Computed values

We ran DFT-r2SCAN on rhombohedral Sc$_4$PdAu$_2$Zn (R$\bar{3}$m) and found that its absorption of a small sphere in water (400 to 700 nm) is 26 μm²/μm³ and its absorption of a small sphere in water (700 to 1350 nm) is 9.1 μm²/μm³. When BaAgSi2 (Cmcm) is calculated with DFT-r2SCAN, the unscreened plasma energy of free electrons is 3.55 eV, the least unscreened plasma energy over polarisations is 2.87 eV, the lowest plasmon is 11.87 eV, the sunlight absorbed by an opaque piece is 51 %, the daylight through a 10 nm film is 36 % and the width of hyperbolic range is 0.00 eV. When NdNi₂Ge₂ (I4/mmm, tetragonal) is calculated with DFT-r2SCAN, the nearest neighbours (Ni–Ge) is 2.36 Å and the nearest neighbours (Nd–Ge) is 3.19 Å. We ran DFT-r2SCAN on tetragonal La$_2$MnIr$_4$Ga$_3$ (P$\bar{4}$m2) and found that its nearest neighbours (Ir–Ga) is 2.49 Å, its nearest neighbours (Mn–Ir) is 2.54 Å and its nearest neighbours (La–Ga) is 3.26 Å. When monoclinic CaCO$_3$·6H$_2$O (C2/c) is calculated with r²SCAN+rVV10, the elastic constant (C44) is 11.0 GPa, the elastic constant (C55) is 9.8 GPa, the elastic constant (C66) is 19.0 GPa, the elastic constant (C15) is -2.6 GPa, the elastic constant (C25) is -0.9 GPa and the elastic constant (C35) is -9.7 GPa. We ran DFT-r2SCAN on rhombohedral CoMnTe$_6$ (R$\bar{3}$) and found that its magnetic moment is 0.00 μB/atom. When tetragonal Sc$_3$HfCu$_2$ (P4mm) is calculated with DFT-r2SCAN, the states at the Fermi level per eV per atom of its element (Sc 3d) is 1.03, the states at the Fermi level per eV per atom of its element (Hf 5d) is 1.32 and the states at the Fermi level per eV per atom of its element (Cu 3d) is 0.13. We ran DFT-r2SCAN on tetragonal WCr$_2$Ga (P4/mmm) and found that its electrons per atom (filled shells, Ga 4p) is 2.4 and its band centre from the Fermi level (filled shells, Ga 4p) is -3.79 eV. We ran DFT-r2SCAN on cubic SrMg$_3$Ni (Pm$\bar{3}$m) and found that its absorption of a small sphere in water (400 to 700 nm) is 17 μm²/μm³ and its absorption of a small sphere in water (700 to 1350 nm) is 8.5 μm²/μm³. When monoclinic K$_2$Cu$_2$ThSe$_4$ (C2/m) is calculated with r²SCAN+rVV10, the nearest neighbours (Cu–Se) is 2.47 Å, the nearest neighbours (Th–Se) is 2.90 Å and the nearest neighbours (K–Se) is 3.26 Å. We ran DFT-r2SCAN on rhombohedral Mg$_4$AgAu$_2$ (R$\bar{3}$m) and found that its nearest neighbours (Mg–Au) is 2.73 Å and its nearest neighbours (Mg–Ag) is 2.83 Å. When rhombohedral Sc$_8$NSe$_3$S$_3$ (R$\bar{3}$m) is calculated with DFT-r2SCAN, the theoretical band gap is 0.00 eV. When LiCo2O4 (C2/c) is calculated with DFT-HSE06, the theoretical band gap is 2.57 eV. We ran DFT-r2SCAN on TiVGeC (P63mc) and found that its unscreened plasma energy of free electrons is 4.37 eV, its least unscreened plasma energy over polarisations is 3.74 eV, its lowest plasmon is 18.56 eV, its sunlight absorbed by an opaque piece is 46 %, its daylight through a 10 nm film is 24 % and its width of hyperbolic range is 0.00 eV. When SbPoBr (P3m1) is calculated with r²SCAN+rVV10, the nearest neighbours (Sb–Po) is 3.03 Å and the nearest neighbours (Sb–Br) is 3.11 Å. We ran r²SCAN+rVV10 on orthorhombic Ba$_7$AsS$_5$ (Cmcm) and found that its volume is 34.6 Å³/atom. We ran r²SCAN+rVV10 on monoclinic C$_8$H$_{11}$FeO$_5$ (P2$_1$/m) and found that its gap slope with pressure is -18.0 meV/GPa, its theoretical gap slope with log volume is 0.43 eV, its theoretical least direct gap slope with log volume is 0.50 eV, its log moment slope with log volume is 0.05 and its hydrostatic bulk modulus is 24.1 GPa. When ludlamite Fe$_3$(PO$_4$)$_2$·4H$_2$O is calculated with r²SCAN+U, the electron mass (along b) is 19 m_e and the electron mass (at 17° from the normal to the bc plane) is 30 m_e. When tetragonal ScRhIr$_2$B (P4/mmm) is calculated with DFT-r2SCAN, the bulk modulus is 242 GPa. We ran DFT-r2SCAN on monoclinic BaSn$_2$F$_{10}$ (C2/c) and found that its distance to the next valence band is 0.00 eV. When monoclinic Ra$_3$IrO$_6$ (C2/m) is calculated with DFT-r2SCAN, the mean spins with what they induce (Ir) is 2.88 μB. We ran DFT-r2SCAN on Na3Tm2ScS6 (C2/m) and found that its field gradient Vzz (Sc) is 0.187 ×10²¹ V/m², its field gradient's asymmetry (Sc) is 0.72, its quadrupole coupling size (Sc) is 0.995 MHz and its highest NQR line (Sc) is 0.202 MHz. When orthorhombic La$_8$CoNiIr$_2$ (Cmmm) is calculated with DFT-r2SCAN, the width of hyperbolic range is 0.00 eV and the mean interband ε2 from 800 to 2500 nm is 31. We ran DFT-r2SCAN on Ba8Sr2Ca (C2/m) (remark: metallic, and in good metals electrons carry most of the heat) and found that its bulk over shear modulus is 1.45, its longitudinal sound speed is 2.37 km/s, its transverse sound speed is 1.42 km/s, its mean sound speed is 1.57 km/s, its Debye temperature is 118 K and its minimum lattice thermal conductivity is 0.19 W/(m K).